First-principles data

crystal & symmetry & method & Debye temperature (elastic) [K] & experiment \\
\hline
AsNbO$_4$ & P-1 & DFT-PBEsol & 389.8 & - \\
Ge (germanium) & Cmcm & PET-OMat-S (machine-learned potential) & 301.2 & Ge (diamond, Fd-3m): Debye temperature = 378 K (0 K) \\
α-PbO2-type tin(IV) oxide & Pbcn & DFT-PBEsol & 497.2 & SnO2 (rutile, P42/mnm): Debye temperature = 563 K \\
ordered PbGe$_{0.5}$Sn$_{0.5}$ & R3m & DFT-PBE & 129.5 & - \\
MgCdZnTe$_3$ & P3m1 & DFT-PBE & 181.4 & - \\
Ga$_3$NPAs & Imm2 & PBEsol+D3(BJ) & 402.9 & - \\
Al4P3As & Amm2 & MACE-MPA-0+D3(BJ) (machine-learned potential) & 469.5 & - \\
L12 MnPd$_3$ & Pm-3m & DFT-PBEsol & 353.0 & - \\